Calculated properties

[r²SCAN+rVV10 with HSE06 band edges] Pnma SrCO3(101) on Fm-3m SrTe(100): valence offset (film less substrate) = -3.16 eV, conduction offset (film less substrate) = 1.05 eV
[r²SCAN+rVV10 with HSE06 band edges] HfS2 (0001)/RuSb2 (110) interface: valence offset (film less substrate) = -0.973 eV, conduction offset (film less substrate) = 0.352 eV
[r²SCAN+rVV10 with HSE06 band edges] PtS2 (0001)/InP (100) interface: valence offset (film less substrate) = -0.717 eV, conduction offset (film less substrate) = -0.899 eV
[r²SCAN+rVV10 with HSE06 band edges] triclinic HfZrO4 (101) [baddeleyite (-101)]/RuIn3 (101) interface, fit 4: valence offset (film less substrate) = -3.47 eV, conduction offset (film less substrate) = 1.34 eV
[r²SCAN+rVV10 with HSE06 band edges] Pnma MoO3(100) on Cmce BaB2Se6(001): valence offset (film less substrate) = -2.64 eV, conduction offset (film less substrate) = -2.03 eV
[r²SCAN+rVV10 with HSE06 band edges] cubic ZnS (110)/RuAs2 (010) interface, fit 3: valence offset (film less substrate) = -1.01 eV, conduction offset (film less substrate) = 1.39 eV
[r²SCAN+rVV10 with HSE06 band edges] F-43m CdS(110) on Fm-3m LiF(100): valence offset (film less substrate) = 3.63 eV, conduction offset (film less substrate) = -6.11 eV
[r²SCAN+rVV10 with HSE06 band edges] R-3m NaScO2(0001) on Fd-3m Si(110), fit 3: valence offset (film less substrate) = -0.417 eV, conduction offset (film less substrate) = 4.25 eV